Computed values

- gas-phase reaction RuCl3 + NH3 → RuCl2(NH2) + HCl: ωB97M-V//PBE0-D3(BJ) (remark: not checked against measurements; a ground state's spin is unsure) ΔH(298 K) of reaction 25.6 kJ mol⁻¹, Gibbs free energy of reaction at 298 K and 1 bar 31 kJ mol⁻¹, Gibbs free energy of reaction at 500 K and 1 bar 33 kJ mol⁻¹, Gibbs free energy of reaction at 700 K and 1 bar 35 kJ mol⁻¹
- CaSi2 [R-3m], stoichiometric crystal: PBEsol + transition-state theory with r²SCAN vibrations (remark: the same calculation in r2SCAN missed its lab check on diffusion in compounds; a lower path may exist) Ea(Ca, ⊥ c, 300 °C) for net transport, non-tracer 2.18 eV, log10[D_Ca (cm² s⁻¹)] for net mass transport, not tracer diffusion, at 100 °C, ⊥ c -30.3, log10[D_Ca (cm² s⁻¹)] for net mass transport, not tracer diffusion, at 300 °C, ⊥ c -19.9, log10[D_Ca (cm² s⁻¹)] for net mass transport, not tracer diffusion, at 400 °C, ⊥ c -17.1
- pristine W(110), one impact of a neutral 5 eV H atom, incident perpendicular to a 0 K slab, targeted 0.1 Å from the uppermost W atom, undeflected path passing 0.10 Å from a top W atom and 1.48 Å from one 2.1 Å below the top: r²SCAN molecular dynamics (remark: one trajectory, not a mean; leaves out the loss to the electrons, which may be larger) residual kinetic energy of the retained atoms when the run ends at 74 fs 0.01 eV, end-of-run PE gain (after 74 fs) 0.07 eV, energy transferred to the surrounding solid, modelled by damping, over the full 74 fs trajectory 0.00 eV
- one Cu atom adsorbed on 4% biaxially tensile-strained free-standing monolayer h-BN with a single B vacancy: r²SCAN+rVV10 (remark: not checked against measurements; leaving the opening costs more) ΔE‡ for passage through the sheet, relative to the landing site 0.36 eV
- InN(10-10) surface without adsorbates, reaction SiH4(g) → SiH3* + H* (dissociative adsorption; SiH3 goes to the N atom and H to the In atom) at two bonded surface atoms (bare In and bare N), 1.61 nm² surface cell: RPBE//r²SCAN+rVV10 (remark: not checked against measurements) pre-reaction adsorption energy, negative when bound 0.07 eV, reaction energy relative to the separated reactants -1.73 eV
- hexagonal close-packed ruthenium metal, Co_{Ru}–Vac_{Ru} complex, in the lowest-lying minimum on its diffusion path: RPBE (remark: a rival form or path lies close; the same calculation in PBEsol missed its lab check) lowest principal value of the force dipole tensor (positive when it dilates the crystal) -13.9 eV, intermediate principal elastic dipole component (sign convention: positive = expansive) -12.4 eV, elastic dipole tensor, max. principal value (> 0 for expansion) -10.0 eV
- (100) silicon with a 2×1 dimer reconstruction and every dimer atom singly F-terminated, etch step (*Si)2(*SiF)SiF + F2(g) → (*Si)(*SiF)SiF2 + *SiF (F2 breaking the Si-Si back bond; biaxially strained by +2%), 1.23 nm² surface cell: HSE06-D3(BJ)//r²SCAN+rVV10 (remark: its k-points omit Γ, so the gap may be too wide) calculated gap between the highest occupied and lowest unoccupied levels of the thin slab before reaction, including surface states 1.85 eV, highest occupied orbital energy of the initial slab on the absolute vacuum scale -7.24 eV, lowest unoccupied level of the slab relative to the vacuum level before reaction -5.39 eV, calculated thin-slab E_gap incl. surface states after reaction and desorption of any volatile product 2.05 eV, E_HOMO of the reacted slab (E_vac = 0, any gas product removed) -7.39 eV, E_LUMO − E_vac of the slab (after the step, any gaseous product desorbed) -5.34 eV
- reaction Ir(EtCp)* → Ir(cyclo[C(CHCH3)CHCHCHCH])* + H* on Ir(211): harmonic transition-state theory on RPBE//rev-vdW-DF2 log10 of the forward rate constant in s⁻¹ at 200 °C 7.3, log10 of the forward rate constant in s⁻¹ at 300 °C 8.2, log10 of the forward rate constant in s⁻¹ at 400 °C 8.9, log10 of the reverse reaction rate per site in s⁻¹ at unit coverages and 300 °C 1.4
- pristine Mo(110), MoCl5 adsorbed on a full inhibitor layer of acetic acid (bound by AcOH → C2H3O* + O* + ½ H2; 3.9 per nm²), 1.54 nm² supercell: rev-vdW-DF2//r²SCAN+rVV10 (remark: not checked against measurements) energy of molecular adsorption, with negative values meaning bound -1.78 eV
- wurtzite aluminium nitride [P6_3mc], N_{Al}, charge -2, spin 1, about Cs symmetry, nucleus: N with 3 Al at 1.79 to 1.80 Å, 2.76 Å from the atom with the most spin, mean of 2 alike: HSE06 p contribution to the site's PAW-sphere spin magnetisation 0.036 electrons
- gas-phase dissociative electron attachment e⁻ + MoCpF2 → MoF2⁻ + Cp: r²SCAN-D4//ωB97X-D3(BJ) (remark: not checked against measurements; a ground state's spin is unsure) Eth (thermochemical, 0 K) 2.12 eV
- acid dissociation [Cu(C2H4NO2)(H2O)4]⁺(aq) ⇌ [Cu(C2H4NO2)(OH)(H2O)2](aq) + H2O + H⁺(aq), ligand, in any protonation state: glycinate: r²SCAN-D4/SMD//B3LYP-D4 with 12 explicit outer waters (remark: the same calculation in ωB97M-V/SMD missed its lab check; the method's mean absolute error on like measurements is 2.6 log units) pK_a at 25 °C 3.9
- hydroxylated m-HfO2(-111) with terminal and bridging OH coverages of 2.3 and 2.3 nm⁻², surface Hf atom (bonded to 6 O, and to O of the adsorbate; 1.8 Å below the adsorbate-free surface's top heavy atom; one of 2 alike) beside reacted acetylacetone (enol) (split into C5H7O2 (on Hf) and H (on O)), areal coverage of 0.76 per square nanometer: r²SCAN on r²SCAN+rVV10 geometries (remark: other products may be lower) ground-state QTAIM charge of Hf 2.67 e, q_Bader(Hf) with the core hole (hole charge included) 2.82 e
- Σ5 (110)/(7-10)[001] asymmetric tilt grain boundary in bcc Ta: RPBE (remark: the same calculation in r2SCAN missed its lab check; may depend on the cell's size) interfacial energy of the grain boundary 1.459 J/m²
- CH2CC surface species on ScSi(010) with Sc and Si in the topmost layer (axis lengths c < a < b): rev-vdW-DF2 (remark: this method missed its lab check) energy of formation from CH4(g) and H2(g) 3.66 eV
- Al3Zr (zirconium trialuminide) [Pm-3m], Cl_{Zr}: LAK + defect scattering theory (remark: not checked against measurements) residual resistivity per atomic percent in the dilute limit 10.0 μΩ cm per at.%